compound	symmetry	method	bulk modulus [GPa]	measured
CsBaF3	Pnma	DFT-r2SCAN	35	-
Ni2Si	P-3m1	DFT-r2SCAN	206	Ni2Si (Pbnm, Pnma): bulk modulus = 147 GPa (third-order Birch-Murnaghan fit to 75 GPa, X-ray diffraction)
Pa3Si	I4/mmm	DFT-r2SCAN	115	-
ordered Ba0.5Ca0.5La3Cu2N4	Amm2	DFT-r2SCAN	102	-
Sc5CoGa2	Pbam	DFT-r2SCAN	78	-
U2AlC	P6_3/mmc	DFT-r2SCAN	92	-
Au	R-3	r²SCAN+rVV10	144	Au (phase not stated): bulk modulus = 177.9 GPa (80 K, isothermal)
Y2W5O2	I4/mmm	r²SCAN+rVV10	232	-
Ti14W4B4C17	P-3m1	DFT-r2SCAN	282	-
HgZn2O3	Fdd2	DFT-r2SCAN	127	-
CsLuHf2O6	R-3	DFT-r2SCAN	55	-
Ba5Nb6O18	P4/mmm	DFT-r2SCAN	188	-
Sr6Mg2Sb2Te5	R-3m	r²SCAN+rVV10	38	-
Zn(OH)F	Pnma	DFT-r2SCAN	94	-
Mg6Cu7	R-3m	DFT-r2SCAN	84	-
CaLaSi2	Pmmn	DFT-r2SCAN	64	-